First-principles data

## ZrTi$_3$B$_8$ (P6/mmm)
DFT-PBEsol results
energy of formation: -1.1 eV/atom

## SnGe$_3$ (P3m1)
DFT-PBEsol results
energy of formation: 0.1 eV/atom

## MgZn$_4$S$_4$O (Imm2)
DFT (LDA) results
remark: doubtful: it includes the strain energy of another functional's geometry
energy of formation: -1.2 eV/atom

## AuCu$_2$Al (Pmmm)
MACE-MPA-0 (machine-learned potential) results
energy of formation: -0.2 eV/atom

## PdSeS (Pca2$_1$)
DFT-PBEsol results
energy of formation: -0.3 eV/atom

## Sn$_6$Ge$_8$SiC$_5$ (Pm)
DFT-PBEsol results
energy of formation: 0.6 eV/atom

## Ga3AlAs2Bi2 (Pm)
DFT-r2SCAN results
remark: doubtful: it includes the strain energy of another functional's geometry
energy of formation: -0.2 eV/atom

## Mo2CoNi (Pmmm)
DFT-PBE results
energy of formation: 0.0 eV/atom

## GeSi$_3$C$_3$Sn (P3m1)
DFT-r2SCAN results
energy of formation: 0.4 eV/atom

## Ta4W2CN5 (Pm)
DFT-PBEsol results
energy of formation: -1.1 eV/atom

## Ga2AsI (Cm)
r²SCAN+D3(BJ) results
energy of formation: -0.3 eV/atom

## SnSiC$_2$ (P6$_3$mc)
WC results
remark: doubtful: it includes the strain energy of another functional's geometry
energy of formation: 0.4 eV/atom

## ScLa$_2$AlO$_6$ (R-3)
DFT (LDA) results
energy of formation: -3.8 eV/atom

## La3ScGe3 (P-6m2)
PW91 results
remark: doubtful: it includes the strain energy of another functional's geometry
energy of formation: -0.7 eV/atom

## AuSn2 (Pbca)
DFT-PBE results
energy of formation: -0.1 eV/atom
lab value: formation enthalpy -42.5 kJ/mol (ε, orthorhombic)

## In$_3$Ga$_2$P$_3$As$_2$ (R3m)
MACE-MPA-0 (machine-learned potential) results
energy of formation: -0.3 eV/atom

## AlInB$_2$N$_4$ (Cm)
DFT (LDA) results
energy of formation: -0.9 eV/atom

## ZrTiN2 (R-3m)
DFT-PBE results
energy of formation: -1.7 eV/atom

## HfTaNbC$_3$ (I4mm)
DFT-r2SCAN results
remark: doubtful: it includes the strain energy of another functional's geometry
energy of formation: -0.9 eV/atom

## NaCl-type MgTe
PET-OMAD-S (machine-learned potential) results
energy of formation: -0.8 eV/atom
lab value: MgTe (phase not stated): formation enthalpy -50 kcal/mol (298 K)

## YBi$_3$O$_4$Cl$_4$, free-standing 2D crystal
DFT-PBE results
remark: doubtful: it includes the strain energy of another functional's geometry
energy of formation: -1.7 eV/atom

## CoNiSi$_2$ (Pmn2$_1$)
DFT (LDA) results
energy of formation: -0.6 eV/atom

## tetragonal barium strontium hafnium oxide BaSrHf2O6 (I-42m, no. 121)
DFT-PBE results
remark: doubtful: it includes the strain energy of another functional's geometry
energy of formation: -3.4 eV/atom

## MoReS$_2$Te$_2$ (Cm), free-standing 2D crystal, 1L nanosheet
optB86b-vdW results
remark: doubtful: it includes the strain energy of another functional's geometry
energy of formation: -0.2 eV/atom